Calculated properties

With r²SCAN, we obtain for CoPd (P3m1) a near-Fermi-level density of states (DOS, window half-width ≈ 0.2 eV) of 0.754 states/eV per atom, a mean magnitude of the group velocity on the Fermi surface of 4.020 10⁵ m/s, a spin polarization ratio near the Fermi energy of -64.93 % and a maximum atom-resolved spin moment of 2.113 μ_B. As measured, CoPd (phase not stated) has an ordered moment of 2 μB (for Co, neutron diffraction).
Calculations on Ir3GaB (R-3m) with BEEF-vdW yield a near-Fermi-level density of states (DOS, window half-width ≈ 0.2 eV) of 0.722 states/eV per atom.
Calculations on CaMnAsH (P4/nmm) (at 5 GPa) with GGA-PBEsol yield a near-Fermi-level density of states (DOS, window half-width ≈ 0.2 eV) of 0.350 states/eV per atom, a spin polarization ratio near the Fermi energy of -27.18 %, a maximum atom-resolved spin moment of 1.736 μ_B, an E_MAE (easy axis > 0) of 0.070 meV atom⁻¹, a MCA energy density (+ easy axis, − easy plane) of 0.820 MJ/m³ and an orbital magnetic moment μ_L of the most magnetic species of 0.027 μ_B.
Calculations on Mn3Ir (I4/mmm) with SOGGA11 yield a near-Fermi-level density of states (DOS, window half-width ≈ 0.2 eV) of 1.573 states/eV per atom and a maximum atom-resolved spin moment of 0.002 μ_B. Measurements on Mn3Ir (L12 (AuCu3 type), Pm-3m) find an ordered moment of 2.6 μB (for Mn).
With GGA-PBEsol, we obtain for PtCo2CuAl4 (R-3m) (on the lattice of NiCo2CuAl4) a near-Fermi-level density of states (DOS, window half-width ≈ 0.2 eV) of 0.301 states/eV per atom.
Calculations on Be2Hf (P6/mmm) (+0.75% uniaxial strain along [11-20]) with MS0 yield a near-Fermi-level density of states (DOS, window half-width ≈ 0.2 eV) of 0.520 states/eV per atom, a mean magnitude of the group velocity on the Fermi surface of 4.968 10⁵ m/s, a strain-induced change in total energy of 0.538 meV atom⁻¹ and a σ_uniaxial (tensile > 0) of 1.798 GPa.
With vdW-DF-cx, we obtain for AgZn5 (Cmmm) (+2.4% biaxial strain in the (001) plane) a near-Fermi-level density of states (DOS, window half-width ≈ 0.2 eV) of 0.277 states/eV per atom.
With HSE06, we obtain for Fe4PtPdNi2 (Cmmm) (at 5 GPa) a near-Fermi-level density of states (DOS, window half-width ≈ 0.2 eV) of 0.417 states/eV per atom, a spin polarization ratio near the Fermi energy of -55.43 % and a maximum atom-resolved spin moment of 3.281 μ_B.
Calculations on ThCu2Sb2 (P-3m1) (+2.25% biaxial strain in the (0001) plane) with OFR2 yield a near-Fermi-level density of states (DOS, window half-width ≈ 0.2 eV) of 0.102 states/eV per atom, a strain-induced change in total energy of 14.00 meV atom⁻¹ and an average in-plane stress (σ_xx + σ_yy)/2 (tensile > 0) of 3.947 GPa.
Calculations on Ta3TiW2Pt2 (I4mm) with r²SCAN yield a near-Fermi-level density of states (DOS, window half-width ≈ 0.2 eV) of 0.736 states/eV per atom.
Calculations on beta-USi2 (P6/mmm) (+2% biaxial strain in the (10-10) plane) with GGA-PBEsol yield a near-Fermi-level density of states (DOS, window half-width ≈ 0.2 eV) of 1.820 states/eV per atom, a mean magnitude of the group velocity on the Fermi surface of 1.721 10⁵ m/s, a spin polarization ratio near the Fermi energy of 45.81 %, a maximum atom-resolved spin moment of 1.333 μ_B, a strain-induced change in total energy of 7.101 meV atom⁻¹ and an average in-plane stress (σ_xx + σ_yy)/2 (tensile > 0) of 3.359 GPa.
With GGA-PBEsol, we obtain for Zr2Ag (I4/mmm) a near-Fermi-level density of states (DOS, window half-width ≈ 0.2 eV) of 0.660 states/eV per atom and a mean magnitude of the group velocity on the Fermi surface of 4.049 10⁵ m/s.